FeCoNi, (001) film, about 11 Å thick (on the ordered crystal's own axes) / DFT (r2SCAN) / density of states within about 0.2 eV of the Fermi level: 0.798 states/eV per atom / spin polarisation near the Fermi level: -60.31 % / largest spin moment on one atom: 3.128 μB